Calculated properties

formula; symmetry; system; theory; remark; VBM offset below the O₂/H₂O redox level at pH 7 (HSE06) [eV]
Ag2SiO3; P212121; (011) surface, against: water; band alignment (HSE06, as a correction to r2SCAN+rVV10); about 0.8 eV less on a face of like energy; 0.73